When Ba$_{2}$In$_{5}$Ga$_{3}$ (P$\bar{4}$m2, No. 115) is calculated with DFT-r2SCAN, the a is 4.827 angstrom and the unit-cell edge length c is 11.68 angstrom.